{"compound": "Al6NiRu5", "space_group": "P4/mmm, no. 123", "method": "DFT-PBEsol", "B_0 [GPa]": 210}
{"compound": "Nb2WVC4", "space_group": "Cm", "method": "PET-OMat-S (machine-learned potential)", "B_0 [GPa]": 298}
{"compound": "KInSe", "space_group": "Cmcm", "method": "DFT-r2SCAN", "B_0 [GPa]": 27}
{"compound": "AuPd2Sn", "space_group": "P3m1, no. 156", "method": "DFT-PBEsol", "B_0 [GPa]": 127}